1. m-HfO₂(1̄11) with surface hydroxyls present as bridging OH (2.3 nm⁻²) and terminal OH (2.3 nm⁻²), reaction O-H* + MoO2Cl2 → O-MoO2Cl* + HCl, lateral cell area 1.31 nm², under 10 Pa of gas: transition-state theory on r²SCAN+rVV10 (remark: not checked against measurements; with estimated vibrations) Arrhenius activation energy for desorption of the gaseous product at 250 °C 0.35 eV, base-10 logarithm of the Arrhenius A factor for release of the gaseous product from the surface, in s⁻¹, at 250 °C 15.1, decadic logarithm of the rate constant for release of the gaseous product from the surface in s⁻¹ at 250 °C 11.7
2. a-SiO₂ (4.1 OH/nm²), reaction [C2H3O2]* + Ru(dmbd)(CO)3 → [C2H3O2]Ru(dmbd)(CO)2* + CO (Ru(dmbd)(CO)3 = tricarbonyl(2,3-dimethylbutadiene)ruthenium) at a full inhibitor layer of acetic acid (bound by AcOH + OH* → C2H3O2* + H2O; 3.4 per nm²), lateral cell area 1.45 nm², under 10 Pa of gas: transition-state theory on rev-vdW-DF2//r²SCAN+rVV10 (remark: not checked against measurements; one patch of a glass that a learned potential made; the slab has a lower form; with estimated vibrations) Arrhenius activation energy for desorption of the gaseous product at 250 °C 0.15 eV, decadic logarithm of the rate constant for release of the gaseous product from the surface in s⁻¹ at 250 °C 11.2
3. amorphous Si3N4 with 4.3 F and 4.3 NH per nm², reaction N-H* + MoCl5 → N-MoCl4* + HCl, 1.16 nm² cell, gas at 10 Pa: transition-state theory on HSE06-D3(BJ)//r²SCAN+rVV10 (remark: not checked against measurements; its edge-sharing tetrahedra may be unusually reactive; one patch of a glass that a learned potential made; the slab has a lower form) Arrhenius activation energy for desorption of the gaseous product at 250 °C 0.36 eV, decadic logarithm of the rate constant for release of the gaseous product from the surface in s⁻¹ at 250 °C 11.3